Calculated properties

compound & case & theory & remark & (+2/+1) charge transition level above the a-ZrO$_{2}$ VBM [eV] & (+1/0) charge transition level above the a-ZrO$_{2}$ VBM [eV] \\
\hline
interstitial-type O defect near the boundary of non-crystalline ZrO$_{2}$ on non-crystalline Al$_{2}$O$_{3}$ & 2.7 Å into the amorphous Al2O3 from interface 1, bonded to 1 Al + 1 O at charge +2, bonded to 2 Al + 1 Zr at charge -2 & TASK & one site in one model; a metastable level in HSE06; the same calculation in HSE06 missed its lab check & 0.53 & 0.35 \\